Hf3Mo4S14 (space group P312) by HSE06 -> calculated band gap 1.2 eV
Be3CoSe4 (space group P-43m) by HSE06 -> calculated band gap 2.7 eV
stannite-type Cu2CdSiTe4 by HSE06 -> calculated band gap 1.3 eV
V3Mn3Si2 (space group R32) by r²SCAN -> calculated band gap 0.0 eV
MgGa2GeN4 (space group Pmn21) by DD-RSH-CAM with spin-orbit coupling -> calculated band gap 4.2 eV
CuTa3O8 (space group P21/c) by HSEsol -> calculated band gap 2.4 eV
IrSbTe (space group P213) by HSE06 -> calculated band gap 1.3 eV
Sc6Si10O29 (space group P-1) by an optimally tuned hybrid -> calculated band gap 8.2 eV